DFT results

| compound | symmetry | method | remark | ΔE(Fmmm − this structure) [eV per atom] |
|---|---|---|---|---|
| hexavanadium tridecaoxide (V6O13) | C2/m | rev-vdW-DF2 | open d shells are described poorly without a U | 0.007 |